Calculated properties

Within DFT-r2SCAN, a (110)-oriented surface of NdIr2Zn9 (I41/amd) (slab: large) is found to have an E_ads(Cl) from r2SCAN of -1.95 eV, a r²SCAN adsorption energy of OH of -1.19 eV and an atomic chlorine adsorption energy minus OH adsorption energy from the r²SCAN meta-GGA of -0.753 eV.

Within DFT-r2SCAN, Li7NbO6 (R3) is found to have a cell volume per atom of 9.1 Å³ per atom.

Within DFT-r2SCAN, VSbO4 (Pbcn) is found to have a heat of formation of -2.01 eV atom⁻¹.

Within DFT-r2SCAN, KSCN (Pnma) is found to have a volumetric mass density of 1.57 g cm⁻³, an energy above the lowest-energy combination of other phases of 47 meV atom⁻¹ and an atomization energy per atom of 4.56 eV atom⁻¹. Experimentally, KSCN (Pbcm) has a density of 1.9 g/cm³ (293 K).